With rev-vdW-DF2, we obtain for zinc substituting for boron next to an adsorbed hydrogen atom in suspended monolayer h-BN (remark: depends on the cell's size; not checked against measurements) an E_bind for neutral pair from neutral constituents (positive = bound) of 3.99 eV. Calculations on H-adatom-decorated Ni_W in isolated 1L 2H-WSe2 with r²SCAN+rVV10 (remark: not checked against measurements) yield an E_bind for neutral pair from neutral constituents (positive = bound) of 2.13 eV. Calculations on H-adatom-decorated Cr_Mo in isolated 1L 2H-MoSe2 with r²SCAN+rVV10 (remark: the same atoms are lower as another defect; not checked against measurements) yield an E_bind for neutral pair from neutral constituents (positive = bound) of 0.83 eV.